Simulation summary

CoCu6Pt (P-6m2)
functional: DFT (r2SCAN)
stiffness matrix element C13: 108.6 GPa
stiffness matrix element C33: 286.9 GPa
stiffness matrix element C44: 42.84 GPa
largest on-site spin moment: 1.950 μB
VRH Poisson's ratio: 0.365
speed of sound (longitudinal, polycrystalline): 4.710 km s⁻¹

Co2Mg3Y (P6/mmm)
functional: DFT-PBEsol
stiffness matrix element C13: 48.41 GPa
stiffness matrix element C33: 127.9 GPa
stiffness matrix element C44: 46.69 GPa
largest on-site spin moment: 0.829 μB
VRH Poisson's ratio: 0.284
speed of sound (longitudinal, polycrystalline): 5.284 km s⁻¹

CoIn3Ni2 (P4/mmm)
functional: DFT (r2SCAN)
stiffness matrix element C13: 101.9 GPa
stiffness matrix element C33: 179.1 GPa
stiffness matrix element C44: 72.47 GPa
largest on-site spin moment: 1.307 μB
VRH Poisson's ratio: 0.320
speed of sound (longitudinal, polycrystalline): 4.539 km s⁻¹

Cl3CsNa2 (P-3m1)
functional: DFT (r2SCAN)
stiffness matrix element C13: 16.41 GPa
stiffness matrix element C33: 40.93 GPa
stiffness matrix element C44: 17.08 GPa
VRH Poisson's ratio: 0.269
speed of sound (longitudinal, polycrystalline): 3.630 km s⁻¹
speed of sound (shear waves, polycrystal): 2.041 km s⁻¹

Ge2SrTe3 (P-3m1)
functional: hybrid DFT (HSE06)
stiffness matrix element C13: 32.20 GPa
stiffness matrix element C33: 80.18 GPa
stiffness matrix element C44: 45.54 GPa
VRH Poisson's ratio: 0.214
speed of sound (longitudinal, polycrystalline): 3.950 km s⁻¹
speed of sound (shear waves, polycrystal): 2.384 km s⁻¹

NiAl (R-3m)
functional: DFT-PBEsol
stiffness matrix element C13: 93.90 GPa
stiffness matrix element C33: 355.0 GPa
stiffness matrix element C44: 69.78 GPa
VRH Poisson's ratio: 0.312
speed of sound (longitudinal, polycrystalline): 6.530 km s⁻¹
speed of sound (shear waves, polycrystal): 3.415 km s⁻¹
experiment: NiAl (CsCl type (B2), Pm-3m): Poisson's ratio = 0.31

TaPd (P4/nmm)
functional: DFT-PBEsol
stiffness matrix element C13: 178.1 GPa
stiffness matrix element C33: 312.1 GPa
stiffness matrix element C44: 122.4 GPa
VRH Poisson's ratio: 0.361

BaEu4Y4 (I4/mmm)
functional: DFT-PBEsol
stiffness matrix element C13: 20.74 GPa
stiffness matrix element C33: 34.28 GPa
stiffness matrix element C44: 23.90 GPa
largest on-site spin moment: 7.004 μB
VRH Poisson's ratio: 0.257
speed of sound (longitudinal, polycrystalline): 2.736 km s⁻¹